Within DFT-r2SCAN, the (211) Ta$_{4}$FeSi surface [P4/mcc] (remark: on (211), next to Ta) is found to have an energy barrier for H$_{2}$O dissociation from the molecularly adsorbed state (r²SCAN) of 0.27 eV and a r2SCAN transition-state energy for H$_{2}$O dissociation of -0.932 eV.